According to DFT-r2SCAN, the Cu-In complex formed by replacing two Ag atoms with one Cu and one In in metallic silver (Fm-3m) (periodic simulation cell of 108 sites) (remark: not checked against measurements; only an order of magnitude, with no vibrational entropy) has a log10 of the equilibrium pairing constant (the pairs' concentration over the product of the lone atoms', all per host atom, in dilute solution at 100 °C) of 1.7 and a log10 of the equilibrium pairing constant (the pairs' concentration over the product of the lone atoms', all per host atom, in dilute solution at 400 °C) of 1.6.